Relaxed structures from a DFT study of an O vacancy holding one H in amorphous In-Ga-Mg oxide (In:Ga:Mg = 1:1:1)

They can include metastable forms and reference structures, such as a clean host or a free molecule. Learned potentials proposed many of the starting structures, and made any amorphous part.

A periodic cell (Ga22HIn22Mg22O87, charge +1), relaxed in r2SCAN:
154
Lattice="12.4219 0 0 0 12.4219 0 0 0 12.4219" pbc="T T T"
In 1.693 1.21 0.116
O 8.824 7.346 0.068
O 12.004 1.322 0.234
O 9.482 2.534 0.171
Mg 10.465 0.129 0.372
O 11.029 10.641 0.414
O 3.505 6.884 0.501
O 0.913 6.04 0.702
O 7.964 10.015 0.745
Mg 7.208 8.141 0.833
Ga 8.246 3.679 0.887
O 11.056 8.131 1.222
O 5.293 8.631 1.217
O 1.391 11.632 1.204
In 5.296 1.062 1.334
O 5.981 11.592 1.418
Mg 1.962 7.785 1.493
Mg 5.132 3.957 1.736
O 5.929 5.727 1.729
O 6.811 2.811 1.804
Mg 9.725 6.769 1.819
O 11.871 3.595 1.909
Ga 4.669 7.051 1.929
O 1.705 1.621 2.223
O 8.854 4.9 2.163
Mg 4.759 10.194 2.332
Mg 0.533 5.205 2.356
In 10.869 10.157 2.446
O 10.803 12.396 2.421
Ga 7.415 10.942 2.478
In 12.113 1.537 2.562
O 2.82 9.42 2.607
O 4.39 2.396 2.729
O 2.456 4.612 2.671
O 8.168 7.636 2.725
Ga 2.227 11.19 2.717
Ga 2.602 2.867 3.149
O 11.215 6.054 3.055
O 3.87 11.925 3.126
In 7.248 5.871 3.346
O 1.38 7.042 3.335
O 9.034 10.554 3.328
In 10.418 4.049 3.355
O 7.43 0.299 3.467
O 6.271 9.881 3.499
Ga 7.304 2.308 3.559
O 4.08 7.002 3.622
Mg 9.402 0.162 3.7
O 9.15 2.303 3.672
Ga 12.094 7.403 3.921
O 11.757 9.223 4.102
H 0.436 10.635 4.224
O 1.059 11.403 4.187
Ga 2.678 5.691 4.258
O 11.725 2.407 4.449
O 7.023 4.092 4.447
Mg 2.817 8.447 4.378
In 7.729 8.832 4.494
In 4.13 0.963 4.569
O 2.511 2.284 4.908
O 6.038 1.795 4.985
O 4.147 4.61 5.103
O 6.758 6.938 5.102
O 10.01 4.49 5.359
O 1.393 4.619 5.465
O 9.459 0.298 5.674
Ga 5.665 3.556 5.712
O 2.778 6.958 5.69
O 11.891 7.068 5.748
In 7.34 0.147 5.771
In 9.872 2.388 5.755
O 9.102 9.078 5.918
O 3.047 9.739 5.925
Mg 0.509 2.694 5.985
In 4.92 6.527 6.003
Mg 10.93 8.801 6.12
O 6.742 10.664 6.117
Mg 7.964 4.908 6.26
Mg 4.806 10.642 6.261
In 1.767 11.432 6.255
O 3.722 12.417 6.349
Ga 2.881 3.714 6.42
Ga 10.817 5.694 6.507
O 8.098 2.949 6.774
O 4.525 2.841 7.045
O 6.078 4.911 7.031
O 9.147 6.239 6.953
In 1.25 6.306 6.987
In 11.082 12.051 7.071
O 11.324 1.996 7.189
Mg 8.127 9.935 7.345
O 1.787 2.48 7.566
O 6.824 0.586 7.775
O 2.82 5.008 7.827
O 4.571 7.562 7.772
O 11.995 5.311 7.859
Mg 3.567 1.378 8.019
O 10.729 8.319 8.046
O 9.443 11.229 8.12
In 3.166 9.228 8.175
O 4.968 10.298 8.191
O 2.087 11.197 8.307
Ga 7.663 2.163 8.355
Ga 9.142 7.347 8.373
O 1.716 7.761 8.425
O 7.659 8.371 8.465
Ga 5.123 4.077 8.555
Ga 5.859 11.768 8.819
Ga 11.015 2.043 9.024
Mg 3.383 6.412 9.108
O 11.702 0.294 9.208
In 5.97 7.651 9.297
O 9.186 1.969 9.413
O 6.425 2.998 9.434
In 1.674 3.723 9.409
O 4.533 0.413 9.547
O 3.684 3.044 9.516
Ga 0.751 11.677 9.453
O 5.168 5.607 9.672
O 9.433 6.083 9.681
Ga 11.26 8.87 9.676
Mg 11.359 5.498 9.757
O 11.838 3.429 9.949
O 7.207 11.062 9.873
Ga 9.12 11.202 9.909
O 0.232 9.993 10.061
O 1.956 5.672 10.344
O 3.547 8.206 10.267
Mg 1.514 7.768 10.429
O 11.929 7.332 10.526
O 9.765 9.549 10.476
In 4.965 2.201 10.889
Mg 3.647 11.822 10.985
O 1.682 12.047 11.008
Mg 8.391 1.641 11.209
Ga 9.048 5.895 11.441
O 6.121 7.532 11.395
O 9.072 12.245 11.431
Mg 5.852 5.461 11.562
O 4.801 10.398 11.57
O 1.476 3.23 11.756
Ga 4.563 8.555 11.811
O 6.535 1.137 11.877
O 7.68 4.707 11.87
In 6.785 11.276 11.898
O 10.828 5.374 11.969
In 11.592 3.351 12.19
In 2.59 5 12.222
In 0.57 10.455 12.16
O 3.789 0.974 12.285
O 4.569 4.031 12.276
O 1.153 8.509 12.305
Ga 12.013 7.092 12.392
Mg 9.659 9.197 12.367

A periodic cell (Ga22HIn22Mg22O87, charge +1), relaxed in HSE06:
154
Lattice="12.4219 0 0 0 12.4219 0 0 0 12.4219" pbc="T T T"
In 1.689 1.21 0.117
O 8.813 7.353 0.074
O 12.005 1.335 0.234
O 9.476 2.564 0.153
Mg 10.496 0.109 0.373
O 11.053 10.63 0.438
O 3.5 6.862 0.502
O 0.909 6.03 0.695
O 7.953 10.027 0.743
Ga 8.245 3.696 0.883
Mg 7.211 8.152 0.851
O 11.049 8.12 1.212
O 5.288 8.619 1.206
O 1.419 11.623 1.197
In 5.289 1.072 1.312
O 5.985 11.616 1.43
Mg 1.965 7.767 1.494
Mg 5.153 3.949 1.71
O 6.824 2.806 1.804
O 5.921 5.719 1.759
Mg 9.715 6.774 1.823
O 11.838 3.602 1.905
Ga 4.661 7.041 1.921
O 1.685 1.636 2.213
O 8.845 4.903 2.173
Mg 0.515 5.204 2.347
Mg 4.767 10.191 2.33
O 10.817 12.409 2.424
In 10.867 10.167 2.456
Ga 7.419 10.96 2.485
In 12.103 1.563 2.558
O 2.834 9.416 2.607
O 4.388 2.399 2.693
O 2.419 4.606 2.692
O 8.161 7.628 2.737
Ga 2.232 11.177 2.722
Ga 2.608 2.864 3.137
O 11.205 6.056 3.06
O 3.864 11.923 3.145
O 1.365 7.046 3.334
O 9.041 10.571 3.311
In 10.406 4.062 3.361
In 7.238 5.869 3.357
O 7.448 0.307 3.488
O 6.284 9.886 3.486
Ga 7.311 2.308 3.56
O 4.049 6.999 3.602
Mg 9.415 0.167 3.705
O 9.156 2.312 3.681
Ga 12.088 7.403 3.923
O 11.74 9.219 4.093
H 0.441 10.588 4.228
O 1.072 11.346 4.2
Ga 2.667 5.697 4.253
O 11.734 2.414 4.448
Mg 2.83 8.448 4.378
O 7.032 4.092 4.456
In 7.71 8.821 4.486
In 4.123 0.958 4.574
O 2.535 2.293 4.896
O 6.024 1.798 4.974
O 4.147 4.626 5.108
O 6.704 6.965 5.072
O 10.027 4.48 5.369
O 1.396 4.622 5.483
O 9.463 0.299 5.679
Ga 5.653 3.564 5.695
O 2.775 6.957 5.689
O 11.882 7.074 5.748
In 7.348 0.156 5.772
In 9.891 2.379 5.75
O 9.08 9.077 5.9
O 3.06 9.733 5.936
Mg 0.509 2.705 5.99
In 4.91 6.521 6.013
Mg 10.905 8.795 6.117
O 6.729 10.688 6.122
O 3.694 0 6.349
Mg 7.983 4.862 6.279
Mg 4.796 10.66 6.283
In 1.763 11.404 6.264
Ga 2.88 3.726 6.422
Ga 10.818 5.699 6.506
O 8.128 2.925 6.781
O 9.14 6.228 6.949
O 4.523 2.853 7.037
O 6.087 4.903 7.018
In 1.256 6.308 6.994
In 11.083 12.049 7.081
O 11.327 1.997 7.189
Mg 8.124 9.939 7.332
O 1.792 2.498 7.568
O 6.83 0.585 7.774
O 2.823 5.016 7.828
O 4.583 7.562 7.777
O 11.992 5.334 7.859
Mg 3.569 1.395 8.011
O 10.716 8.33 8.047
O 9.447 11.219 8.128
In 3.176 9.218 8.182
O 4.959 10.313 8.201
O 2.062 11.151 8.306
Ga 7.676 2.153 8.361
Ga 9.14 7.346 8.362
O 1.732 7.753 8.429
Ga 5.132 4.071 8.543
O 7.66 8.371 8.46
Ga 5.861 11.775 8.821
Ga 11.023 2.042 9.023
Mg 3.389 6.413 9.109
O 11.723 0.3 9.19
In 5.989 7.623 9.283
O 9.194 1.964 9.42
O 6.426 2.991 9.423
In 1.689 3.725 9.411
O 4.528 0.418 9.54
O 3.693 3.046 9.51
Ga 0.75 11.663 9.461
O 5.182 5.603 9.653
O 9.432 6.099 9.683
Ga 11.256 8.864 9.683
Mg 11.354 5.5 9.754
O 11.848 3.428 9.945
O 7.204 11.092 9.895
Ga 9.117 11.191 9.917
O 0.207 10.001 10.087
O 1.973 5.659 10.345
O 3.539 8.213 10.273
Mg 1.522 7.75 10.435
O 11.936 7.329 10.525
O 9.766 9.544 10.488
In 4.97 2.197 10.872
Mg 3.646 11.831 10.984
O 1.682 12.043 11.011
Mg 8.409 1.622 11.219
Ga 9.048 5.908 11.442
O 6.112 7.532 11.371
O 9.105 12.241 11.434
Mg 5.847 5.461 11.542
O 4.797 10.411 11.583
O 1.48 3.228 11.756
Ga 4.572 8.563 11.797
O 6.532 1.136 11.869
O 7.674 4.733 11.878
In 6.769 11.275 11.909
O 10.824 5.373 11.956
In 11.583 3.353 12.184
In 2.588 4.994 12.22
In 0.587 10.442 12.171
O 3.786 0.989 12.272
O 4.571 4.036 12.261
O 1.154 8.5 12.311
Ga 12.012 7.089 12.391
Mg 9.658 9.201 12.377

A periodic cell (Ga22HIn22Mg22O87, charge +1), relaxed in r2SCAN:
154
Lattice="12.4219 0 0 0 12.4219 0 0 0 12.4219" pbc="T T T"
In 1.671 1.225 0.024
O 8.811 7.345 0.045
O 11.98 1.313 0.214
O 9.479 2.559 0.187
Mg 10.439 0.107 0.379
O 3.46 6.876 0.485
O 11.035 10.635 0.452
O 0.863 6.009 0.709
Mg 7.193 8.154 0.81
O 7.985 10.006 0.76
Ga 8.248 3.724 0.877
O 11.033 8.122 1.236
O 5.269 8.636 1.19
O 1.311 11.688 1.25
In 5.14 0.959 1.357
O 6.055 11.591 1.419
Mg 1.945 7.798 1.499
Mg 5.195 3.922 1.657
O 5.914 5.725 1.69
O 6.888 2.85 1.837
Mg 9.683 6.801 1.829
Ga 4.645 7.044 1.879
O 1.774 1.735 2.086
O 11.854 3.509 2.069
O 8.823 4.944 2.18
Mg 4.765 10.209 2.309
Mg 0.523 5.178 2.379
O 10.757 12.412 2.408
In 12.226 1.407 2.478
In 10.934 10.189 2.513
Ga 7.464 10.943 2.485
O 2.458 4.646 2.646
O 2.805 9.506 2.626
O 4.447 2.431 2.681
O 8.098 7.636 2.729
Ga 2.197 11.287 2.781
O 3.938 12.034 2.952
Ga 2.67 2.903 3.102
O 11.175 6.043 3.081
O 1.372 7.049 3.319
In 10.344 4.101 3.359
In 7.163 5.886 3.354
O 9.056 10.546 3.386
O 7.501 0.331 3.491
O 6.279 9.907 3.505
Ga 7.337 2.311 3.569
O 4.093 7.046 3.584
Mg 9.458 0.166 3.785
O 9.217 2.371 3.837
Ga 12.094 7.377 3.94
O 11.659 9.135 4.137
Ga 2.709 5.715 4.215
O 1.214 11.82 4.224
Mg 2.814 8.486 4.349
In 4.137 0.941 4.549
O 7.077 4.127 4.509
In 7.733 8.844 4.507
O 12.081 1.654 4.614
H 0.154 0.814 4.737
O 2.635 2.342 4.85
O 6.058 1.817 4.976
O 4.176 4.648 5.052
O 6.786 6.879 5.2
O 10.94 4.064 5.405
O 1.412 4.654 5.442
O 2.795 6.99 5.648
O 9.382 0.323 5.748
Ga 5.633 3.56 5.713
In 7.285 0.103 5.763
O 11.965 7.024 5.779
O 3.085 9.721 5.918
In 9.706 2.396 5.952
In 4.865 6.548 6.035
O 9.089 8.933 5.968
Mg 0.25 2.914 6.101
Mg 10.954 8.785 6.094
O 6.765 10.604 6.138
In 1.79 11.409 6.138
Ga 2.848 3.679 6.342
Mg 7.712 5.131 6.324
Mg 4.825 10.618 6.278
O 3.799 12.396 6.331
Ga 11.035 5.551 6.5
O 9.321 6.016 6.805
O 8.038 3.167 6.879
O 4.477 2.821 7.016
In 1.339 6.33 6.983
O 5.935 4.947 7.078
In 11.045 11.991 7.079
O 11.215 1.949 7.289
Mg 8.128 9.849 7.379
O 1.699 2.551 7.507
O 6.814 0.637 7.76
O 2.962 5.02 7.786
O 4.559 7.612 7.8
O 12.162 5.245 7.929
Mg 3.523 1.36 7.987
O 10.753 8.248 8.03
O 9.4 11.174 8.13
Ga 9.213 7.207 8.219
In 3.158 9.277 8.19
O 4.961 10.332 8.211
O 2.015 11.243 8.217
Ga 7.56 2.246 8.396
O 1.729 7.781 8.42
O 7.688 8.172 8.355
Ga 4.906 4.113 8.541
Ga 5.867 11.805 8.813
Ga 10.921 1.978 9.116
Mg 3.344 6.47 9.139
O 11.601 0.231 9.322
In 6.003 7.575 9.279
O 6.287 3.067 9.421
In 1.582 3.745 9.358
Ga 0.691 11.633 9.421
O 4.517 0.429 9.518
O 9.075 1.964 9.454
O 3.558 3.001 9.515
O 9.45 6.018 9.619
O 5.09 5.625 9.705
Ga 11.212 8.85 9.672
Mg 11.386 5.471 9.792
O 7.197 11.051 9.863
Ga 9.112 11.217 9.916
O 11.765 3.39 9.982
O 0.239 9.93 10.049
O 1.897 5.676 10.312
O 3.47 8.272 10.295
Mg 1.451 7.843 10.419
O 11.885 7.324 10.544
O 9.76 9.569 10.499
In 4.92 2.215 10.877
Mg 3.637 11.814 10.934
O 1.66 12.003 10.973
Mg 8.339 1.646 11.265
Ga 9.045 5.905 11.396
O 6.104 7.552 11.373
O 9.023 12.243 11.459
Mg 5.826 5.462 11.551
O 4.812 10.442 11.582
O 1.407 3.259 11.753
Ga 4.56 8.604 11.777
O 6.479 1.157 11.894
O 7.669 4.726 11.85
In 6.812 11.301 11.9
O 10.799 5.356 11.985
O 3.742 0.954 12.225
In 11.57 3.353 12.23
O 4.54 4.03 12.238
In 2.552 5.008 12.199
In 0.57 10.47 12.179
O 1.113 8.511 12.328
Ga 11.992 7.099 12.412
Mg 9.675 9.202 12.398

A periodic cell (Ga22HIn22Mg22O87, charge +1), relaxed in HSE06:
154
Lattice="12.4219 0 0 0 12.4219 0 0 0 12.4219" pbc="T T T"
In 1.655 1.215 0.03
O 8.798 7.352 0.048
O 11.974 1.324 0.223
O 9.477 2.587 0.166
Mg 10.462 0.087 0.384
O 3.443 6.825 0.496
O 11.058 10.625 0.48
O 0.851 5.993 0.699
Mg 7.193 8.165 0.822
O 7.972 10.019 0.759
Ga 8.256 3.743 0.875
O 11.025 8.109 1.219
O 5.251 8.619 1.17
O 1.352 11.671 1.233
In 5.076 0.924 1.358
O 6.05 11.598 1.432
Mg 1.945 7.767 1.495
Mg 5.23 3.901 1.616
O 5.907 5.712 1.711
O 6.918 2.863 1.844
Mg 9.675 6.81 1.832
Ga 4.634 7.023 1.866
O 1.751 1.739 2.086
O 11.823 3.521 2.063
O 8.826 4.952 2.189
Mg 4.77 10.192 2.314
O 10.77 0.001 2.418
Mg 0.504 5.181 2.372
In 12.203 1.448 2.48
In 10.928 10.198 2.527
Ga 7.463 10.952 2.494
O 4.442 2.438 2.635
O 2.821 9.515 2.642
O 2.414 4.638 2.672
O 8.087 7.625 2.735
Ga 2.201 11.286 2.788
O 3.938 12.048 2.962
Ga 2.674 2.898 3.089
O 11.169 6.05 3.088
O 1.362 7.053 3.316
In 10.337 4.118 3.367
In 7.155 5.874 3.356
O 9.059 10.561 3.371
O 7.512 0.335 3.507
O 6.29 9.899 3.498
Ga 7.345 2.309 3.567
O 4.069 7.042 3.564
Mg 9.462 0.168 3.79
O 9.222 2.384 3.848
Ga 12.094 7.38 3.943
O 11.644 9.133 4.128
Ga 2.702 5.718 4.212
O 1.237 11.803 4.246
Mg 2.834 8.483 4.349
O 7.083 4.127 4.518
In 7.718 8.82 4.497
In 4.13 0.938 4.566
O 12.119 1.656 4.611
H 0.195 0.82 4.724
O 2.666 2.355 4.839
O 6.045 1.819 4.962
O 4.175 4.66 5.053
O 6.753 6.883 5.179
O 10.932 4.07 5.402
O 1.414 4.656 5.465
O 2.795 6.986 5.648
Ga 5.622 3.567 5.694
In 7.288 0.113 5.769
O 9.376 0.334 5.75
O 11.963 7.031 5.781
O 9.074 8.941 5.943
O 3.105 9.714 5.927
In 9.714 2.398 5.952
In 4.857 6.538 6.046
Mg 0.254 2.913 6.112
Mg 10.937 8.784 6.087
O 6.754 10.627 6.142
In 1.802 11.381 6.145
Ga 2.849 3.689 6.344
Mg 7.722 5.102 6.331
Mg 4.823 10.63 6.304
O 3.784 12.399 6.339
Ga 11.035 5.558 6.494
O 9.317 6.018 6.803
O 8.062 3.159 6.892
O 4.478 2.83 7.006
In 1.346 6.326 6.989
O 5.941 4.94 7.066
In 11.034 11.98 7.079
O 11.213 1.959 7.285
Mg 8.13 9.853 7.359
O 1.706 2.567 7.517
O 6.813 0.641 7.76
O 2.981 5.027 7.782
O 4.575 7.614 7.804
O 12.155 5.266 7.925
Mg 3.539 1.381 7.987
O 10.738 8.267 8.031
O 9.391 11.17 8.139
Ga 9.213 7.209 8.214
In 3.168 9.264 8.196
O 4.952 10.343 8.227
O 1.987 11.187 8.211
Ga 7.569 2.243 8.402
O 1.751 7.766 8.425
O 7.693 8.178 8.35
Ga 4.913 4.11 8.532
Ga 5.867 11.811 8.818
Ga 10.924 1.977 9.111
Mg 3.354 6.469 9.141
O 11.618 0.239 9.302
In 6.024 7.552 9.262
O 6.285 3.059 9.415
In 1.597 3.738 9.367
Ga 0.686 11.618 9.424
O 4.513 0.435 9.515
O 9.079 1.959 9.463
O 3.569 3.002 9.509
O 9.448 6.034 9.622
O 5.108 5.626 9.687
Ga 11.21 8.844 9.679
Mg 11.379 5.469 9.785
O 7.19 11.083 9.889
Ga 9.101 11.205 9.925
O 11.774 3.387 9.976
O 0.221 9.931 10.072
O 1.917 5.654 10.309
O 3.465 8.282 10.305
Mg 1.46 7.823 10.426
O 11.894 7.318 10.54
O 9.765 9.568 10.511
In 4.925 2.215 10.872
Mg 3.629 11.825 10.926
O 1.654 11.997 10.972
Mg 8.348 1.631 11.277
O 6.099 7.56 11.345
Ga 9.044 5.917 11.398
Mg 5.821 5.465 11.534
O 9.043 12.238 11.469
O 4.813 10.468 11.589
O 1.406 3.248 11.753
Ga 4.582 8.633 11.752
O 6.47 1.154 11.898
O 7.664 4.75 11.859
In 6.805 11.32 11.915
O 10.794 5.353 11.969
O 3.725 0.965 12.209
In 11.561 3.353 12.216
O 4.544 4.031 12.216
In 2.545 4.992 12.197
In 0.584 10.452 12.188
O 1.115 8.499 12.333
Ga 11.987 7.09 12.407
Mg 9.673 9.206 12.408

A periodic cell (Ga22HIn22Mg22O87, charge +1), relaxed in r2SCAN:
154
Lattice="12.4219 0 0 0 12.4219 0 0 0 12.4219" pbc="T T T"
O 8.887 7.239 0.057
Mg 9.724 9.168 0.096
O 9.612 2.388 0.325
Mg 10.543 0.227 0.474
O 10.977 10.695 0.548
O 3.51 6.933 0.594
O 0.968 6.019 0.741
Mg 7.224 8.008 0.736
O 7.926 9.894 0.7
O 1.765 11.554 0.766
Ga 8.39 3.602 0.935
O 11.15 8.042 1.113
In 4.981 0.785 1.309
O 5.372 8.587 1.313
O 6.046 11.496 1.43
Mg 1.923 7.842 1.525
Mg 5.329 3.84 1.582
O 6.967 2.766 1.795
O 5.935 5.662 1.806
Mg 9.843 6.74 1.825
O 1.794 1.65 2.032
Ga 4.712 7.008 2.003
O 12.025 3.415 2.054
O 8.99 4.861 2.157
Mg 0.574 5.146 2.374
H 0.521 10.011 2.403
Mg 4.831 10.153 2.45
Ga 7.521 10.85 2.418
O 11.006 0.149 2.521
O 4.5 2.381 2.611
O 2.516 4.671 2.633
O 2.896 9.478 2.612
Ga 2.134 11.207 2.551
O 8.225 7.554 2.695
In 11.174 10.299 2.656
O 3.887 11.993 2.947
Ga 2.726 2.893 2.964
O 11.311 5.977 3.076
In 0.078 1.407 3.151
O 9.176 10.636 3.202
In 7.359 5.727 3.297
In 10.512 3.952 3.374
O 1.406 7.113 3.424
Ga 7.296 2.23 3.548
O 7.465 0.239 3.581
Mg 9.467 0.205 3.679
O 4.117 7.05 3.718
O 6.401 9.969 3.671
O 9.157 2.28 3.757
Ga 12.078 7.345 4.031
O 1.151 12.004 3.978
Ga 2.715 5.73 4.256
Mg 2.783 8.483 4.321
O 11.259 8.943 4.309
O 7.024 3.997 4.442
In 7.834 8.681 4.412
In 4.129 0.937 4.506
O 2.634 2.359 4.745
O 11.725 2.506 4.776
O 6.028 1.739 5.024
O 4.158 4.663 5.061
O 6.914 6.784 5.091
O 9.904 4.6 5.266
O 1.44 4.665 5.412
O 9.47 0.312 5.693
Ga 5.645 3.563 5.671
O 2.944 9.875 5.747
In 7.332 0.048 5.751
In 9.725 2.491 5.835
O 2.779 7.107 5.813
O 11.93 6.969 5.872
In 1.724 11.582 5.898
In 4.966 6.543 5.953
O 8.775 9.383 6.025
Mg 7.902 5.212 6.229
Mg 10.528 8.563 6.17
Ga 2.865 3.63 6.306
O 3.533 0.151 6.363
Mg 0.158 3.087 6.497
Ga 10.769 5.64 6.492
Mg 4.412 10.887 6.838
O 9.227 6.536 6.868
O 4.501 2.8 6.986
O 8.346 3.458 7.036
O 6.03 4.929 6.984
In 1.243 6.123 6.962
O 6.343 11.085 7.025
In 10.712 12.269 7.332
O 11.081 2.011 7.42
O 0.298 11.55 7.366
O 4.876 7.949 7.511
O 1.725 2.565 7.57
In 2.929 8.753 7.614
O 7.391 0.965 7.714
O 11.976 4.92 7.696
O 3.038 4.993 7.722
Mg 7.903 9.872 7.671
Mg 3.477 1.41 8.071
O 10.694 8.333 8.133
O 9.376 11.064 8.247
Ga 4.969 4.084 8.445
O 3.368 10.548 8.442
Ga 7.801 2.605 8.513
Ga 9.159 7.303 8.54
O 1.646 7.475 8.485
O 7.623 8.235 8.701
Ga 6.405 12.18 8.661
Mg 3.288 6.201 9.233
O 4.82 0.384 9.269
Ga 10.908 2.058 9.3
Ga 0.571 11.806 9.27
O 11.333 0.24 9.429
O 6.331 3.146 9.447
In 5.793 7.628 9.385
O 3.661 2.944 9.493
In 1.662 3.506 9.613
O 5.131 5.595 9.582
O 9.133 2.225 9.729
O 9.53 5.915 9.668
Ga 11.366 8.883 9.712
Mg 11.478 5.391 9.757
O 7.271 11.03 9.805
O 11.923 3.4 10.027
O 1.963 0.15 10.118
O 0.323 10.112 10.06
Ga 9.242 11.163 10.072
Mg 3.672 11.407 10.205
O 3.66 7.915 10.278
O 1.892 5.521 10.394
O 12.007 7.285 10.478
Mg 1.608 7.725 10.466
O 9.911 9.52 10.609
In 4.999 2.1 10.833
Mg 8.376 1.562 11.406
Mg 5.969 5.295 11.383
O 4.813 10.226 11.413
Ga 9.153 5.778 11.459
O 6.125 7.362 11.477
O 9.056 12.191 11.558
O 1.55 3.218 11.839
O 6.509 1.024 11.854
O 7.791 4.57 11.878
Ga 4.554 8.41 11.899
In 6.712 11.178 11.853
O 10.934 5.259 11.975
O 3.788 0.913 12.086
O 12.079 1.168 12.194
O 4.622 4.035 12.197
O 1.234 8.48 12.247
In 0.417 10.328 12.244
In 1.726 1.096 12.281
In 11.718 3.222 12.332
In 2.655 4.994 12.308
Ga 12.046 6.969 12.346

A periodic cell (Ga22HIn22Mg22O87, charge +1), relaxed in HSE06:
154
Lattice="12.4219 0 0 0 12.4219 0 0 0 12.4219" pbc="T T T"
O 8.877 7.247 0.075
Mg 9.726 9.173 0.102
O 9.608 2.408 0.298
Mg 10.567 0.209 0.461
O 3.511 6.926 0.593
O 11.001 10.684 0.552
O 0.974 6.013 0.723
Mg 7.219 8.024 0.732
O 7.91 9.91 0.689
O 1.75 11.565 0.782
Ga 8.39 3.607 0.927
O 11.151 8.024 1.09
In 4.916 0.76 1.349
O 5.364 8.577 1.312
Mg 1.921 7.829 1.516
O 6.048 11.521 1.45
Mg 5.344 3.824 1.562
O 6.982 2.766 1.799
O 5.92 5.648 1.824
Mg 9.835 6.751 1.833
O 1.785 1.668 2.046
O 12.003 3.428 2.043
Ga 4.705 6.998 2.003
O 8.988 4.86 2.16
Mg 0.559 5.149 2.355
H 0.516 9.99 2.39
Ga 7.529 10.84 2.417
O 11.014 0.161 2.523
Mg 4.837 10.143 2.452
O 4.493 2.39 2.601
O 2.902 9.49 2.619
Ga 2.133 11.208 2.561
O 2.482 4.674 2.661
O 8.219 7.541 2.719
In 11.183 10.328 2.665
Ga 2.728 2.904 2.975
O 3.882 12.004 2.972
In 0.074 1.416 3.146
O 11.311 5.988 3.078
O 9.191 10.674 3.17
In 7.352 5.71 3.291
In 10.511 3.965 3.372
O 1.402 7.126 3.421
O 7.472 0.252 3.625
Ga 7.305 2.229 3.551
Mg 9.471 0.215 3.684
O 4.104 7.048 3.711
O 6.412 9.951 3.652
O 9.167 2.288 3.762
Ga 12.079 7.359 4.027
O 1.151 11.995 3.984
Ga 2.703 5.739 4.258
Mg 2.787 8.482 4.314
O 11.288 8.968 4.31
O 7.024 3.988 4.44
In 7.784 8.64 4.432
In 4.111 0.944 4.534
O 2.642 2.372 4.752
O 11.743 2.511 4.765
O 6.005 1.741 5.022
O 4.157 4.666 5.06
O 6.886 6.759 5.083
O 9.931 4.591 5.27
O 1.444 4.672 5.442
O 9.48 0.318 5.709
Ga 5.637 3.557 5.663
In 7.338 0.085 5.771
In 9.751 2.492 5.826
O 2.772 7.106 5.807
O 2.944 9.871 5.75
O 11.924 6.98 5.868
In 1.708 11.555 5.895
In 4.954 6.508 5.966
O 8.771 9.345 6.005
Mg 7.899 5.179 6.226
Mg 10.544 8.585 6.158
Ga 2.871 3.646 6.319
O 3.496 0.147 6.368
Mg 0.172 3.099 6.486
Ga 10.769 5.653 6.49
Mg 4.405 10.909 6.845
O 9.209 6.498 6.884
O 4.492 2.798 6.983
O 8.345 3.422 7.013
O 6.034 4.904 6.979
In 1.244 6.131 6.97
O 6.344 11.094 7.013
In 10.714 12.28 7.349
O 11.093 2.024 7.407
O 0.294 11.55 7.365
O 4.868 7.889 7.524
O 1.725 2.6 7.591
In 2.955 8.735 7.596
Mg 7.918 9.874 7.643
O 7.382 0.954 7.73
O 3.083 5.014 7.711
O 11.974 4.952 7.701
Mg 3.479 1.424 8.07
O 10.68 8.342 8.126
O 9.374 11.073 8.254
Ga 4.97 4.08 8.446
O 3.397 10.509 8.438
Ga 7.801 2.599 8.505
Ga 9.147 7.31 8.527
O 1.667 7.479 8.478
O 7.614 8.248 8.685
Ga 6.4 12.166 8.668
Mg 3.319 6.208 9.224
O 4.808 0.367 9.259
Ga 10.915 2.082 9.283
Ga 0.564 11.801 9.277
O 11.358 0.275 9.407
O 6.326 3.128 9.433
In 5.809 7.614 9.385
O 3.663 2.937 9.5
In 1.668 3.513 9.627
O 5.157 5.59 9.583
O 9.14 2.235 9.713
Mg 11.455 5.394 9.748
O 9.522 5.949 9.682
Ga 11.36 8.872 9.713
O 7.257 11.031 9.827
O 11.928 3.414 10.023
O 1.962 0.105 10.145
O 0.289 10.12 10.073
Ga 9.214 11.129 10.079
Mg 3.666 11.377 10.181
O 3.679 7.911 10.279
O 1.931 5.515 10.383
O 12.021 7.277 10.468
Mg 1.625 7.701 10.464
O 9.899 9.496 10.61
In 5.008 2.082 10.824
Mg 8.397 1.542 11.388
Mg 5.963 5.305 11.392
O 4.793 10.236 11.438
Ga 9.146 5.796 11.469
O 6.127 7.372 11.473
O 9.099 12.189 11.543
O 6.523 1.003 11.804
O 1.548 3.222 11.833
O 7.785 4.594 11.888
Ga 4.555 8.409 11.898
In 6.677 11.193 11.864
O 10.928 5.261 11.966
O 3.785 0.961 12.114
O 12.087 1.185 12.204
O 4.617 4.05 12.195
O 1.252 8.477 12.236
In 1.722 1.101 12.289
In 11.708 3.225 12.328
In 2.663 4.992 12.296
Ga 12.04 6.95 12.333
In 0.436 10.312 12.252
